Crystal, Symmetry, Functional, net magnetization [μB/atom]
Mg2VCO2, I4/mmm, r²SCAN, 0.00
Na3CaSi8, P-3m1, r²SCAN, 0.00
magnesium mercury telluride Mg2HgTe3, Fdd2, r²SCAN, 0.00
Mg2OsAg, Fm-3m, r²SCAN, 0.00
Pt3AsTe, R-3m, r²SCAN+D4, 0.00
Ti3C2N, Immm, r²SCAN, 0.00
intermetallic MoZn5, P-3m1, r²SCAN, 0.00
ordered Cs0.75K0.25Se, Immm, r²SCAN+rVV10, 0.00